When the Hf_{Ti} defect (site 1 of 3) in Li₃Ti₄O₈ (space group C2/m) (dopant: Hf, 25%) is calculated with DFT-r2SCAN, the lattice parameter a is 8.144 Å, the unit-cell edge length b is 8.458 Å, the unit-cell edge length c is 5.781 Å, the average distance from the impurity site to the 6 nearest atoms is 2.086 Å and the change in cell volume per atom is 4.594 %.